gas-phase reaction MnCp(CO)2(PH3) → MnCp(CO)2 + PH3; a collision-limit estimate on PBE0-D3(BJ) (remark: not checked against measurements; a ground state's spin is unsure); log10 of an upper bound on the high-pressure rate constant in s⁻¹ at 200 °C 3.1; log10 of an upper bound on the high-pressure rate constant in s⁻¹ at 300 °C 5.8; log10 of an upper bound on the high-pressure rate constant in s⁻¹ at 400 °C 7.8
ZnEt2 adsorbed on hydroxylated anatase TiO2(001), with 4.7 terminal OH per nm², coverage 0.78 per nm², intact; RPBE-D3//r2SCAN+rVV10 (remark: not checked against measurements; the real surface's reconstruction is left out); E$_{ads}$ (negative for stable adsorption) -0.65 eV
hydrogenated amorphous silicon carbonitride (SiCN:H) with 39% H (modelled as Si36N22C28H54), reaction Si-C + H2O → Si-OH + H-C of one molecule with one Si-C bond, at one 1.92 Å bond picked for a low transition state, with the attacked Si bonded to 2 N and 2 C, and the leaving C to 1 H and 3 Si at angles of 93°, 102° and 146° to the bond; r2SCAN+rVV10 (remark: this method missed its lab check on reaction energies; the glass is a bond-switching model); reaction Gibbs energy at 25 °C and 1 bar partial pressure of each gas -0.51 eV; reaction Gibbs energy at 400 °C and 1 bar partial pressure of each gas 0.10 eV; reaction Gibbs energy at 900 °C and 1 bar partial pressure of each gas 0.87 eV
extra O atom at an interstitial site in a stack of monoclinic HfO$_2$(010) between Mo(110) electrodes, 1.4 Å from the outermost atomic plane of the electrode at interface 2, 9.4×10¹³ cm⁻²; LAK (remark: one site in one model; not checked against measurements); E$_f$(E$_F$,electrode) relative to molecular O$_2$ -4.93 eV
H-covered AlN(0001) with a 2×2 N-adatom reconstruction, reaction AlCl3(g) + H* → AlCl2* + HCl(g) (exchange with a surface group; the molecule's Cl atom bonds to the surface group's H atom, and the rest of the molecule stays on the surface) at a surface N adatom, surface supercell of 1.00 nm²; rev-vdW-DF2//r2SCAN+rVV10 (remark: not checked against measurements; no saddle was found); forward reaction barrier from the adsorbed state 1.89 eV
clean α-Al$_2$O$_3$(0001) surface, band of the umbrella of CH3 bonded to N (2 modes per cell) at the reacting site after the step SiMe3(NMe2) → SiMe3* + NMe2*, simulation cell of 1.4 nm²; PBEsol (remark: not checked against measurements; the product may have lower forms); absolute IR intensity A per cell (E-field perpendicular to the surface) 0.5 km/mol
amorphous InGaZnO4 with 6.9 OH per nm², surface O atom (bonded to 2 Zn, and to Hf of the adsorbate; 0.2 Å below the adsorbate-free surface's top heavy atom) beside the adsorbed product of the step O-H* + O-HfCl3* → (O)2HfCl2* + HCl (earlier: HfCl4 binds at O-H and loses Cl as HCl), coverage 0.86 per nm²; r2SCAN+rVV10 (remark: one small patch, and a learned potential made the glass; the surface is metastable, as it has a lower form; the product may have lower forms); shortest O–Zn bond 1.95 Å; largest bonded O–Zn distance 1.99 Å; d(O–Hf_ads) 1.93 Å
isolated neutral Cl–Cs diatomic system, lowest-energy spin-unrestricted solution found; scalar-relativistic r2SCAN (remark: spin-contaminated, so the true ground state's may differ); N$_α$ − N$_β$ at R = 0.3 Å 2
gas-phase dissociative electron attachment e⁻ + SiH(OMe) → Si(OMe) + H⁻; PBE0-D3(BJ)//ωB97X-D3(BJ) (remark: not checked against measurements); thermochemical threshold E$_{th}$(0 K) 2.43 eV
HCOO on Cu(111); rev-vdW-DF2; Bader charge on the adsorbate (net) -0.63 e; adsorption-induced work function change at a coverage of one adsorbate per 0.9 nm² -0.14 eV; top harmonic vibrational frequency of the adsorbed species 2919 cm⁻¹
heavily As-doped Si$_3$Ge (P-4m2) with 0.694% substitution on the Si sublattice (2.5×10²⁰ cm⁻³), ordered alloy, periodic array of neutral dopants, site beside 2 Si and 2 Ge, at the undoped r2SCAN lattice, site symmetry mm2, no spin-orbit coupling; TASK on r2SCAN geometries (remark: not checked against measurements; another form is close in energy, and other methods may prefer it); host-core-aligned shift of the valence band maximum (VBM) with doping -0.016 eV; spectral weight retained by the valence band edge 99 %; As contribution to the valence band maximum 0.4 %; doping-induced conduction band edge shift (aligned at the host cores) -0.032 eV; Bloch character retained by the conduction band edge 100 %; projection of the CBM state onto As 0.8 %
ZB gallium(III) arsenide, tungsten at the gallium position, q = +1, 2 unpaired spins; PBEsol; W self-force constant (same in all directions) 17.6 eV/Å²